When the reaction O-[C3H9Si]* + ZrCp(NMe2)3 → O-Zr(C5H5)(NMe2)2* + [C3H9Si]NMe2 (ZrCp(NMe2)3 = (cyclopentadienyl)tris(dimethylamido)zirconium) at a full inhibitor layer of (dimethylamino)trimethylsilane (bound by SiMe3(NMe2) + H* → SiC3H9* + C2H7N; 2.5 per nm²), less one molecule per cell, on amorphous HfO2 with 6.7 OH per nm² (1.19 nm² cell, gas at 10 Pa) is calculated with transition-state theory on ωB97M-V//r2SCAN+rVV10 (remark: not checked against measurements; from a constrained structure, not a true saddle; one patch of a glass that a learned potential made; with estimated vibrations), the log10 of the net rate per site in s⁻¹ at 150 °C, for this reaction in the absence of competing ones is -11.9, the log10 of the net rate per site in s⁻¹ at 250 °C, for this reaction in the absence of competing ones is -10.8 and the log10 of the net rate per site in s⁻¹ at 350 °C, for this reaction in the absence of competing ones is -10.0.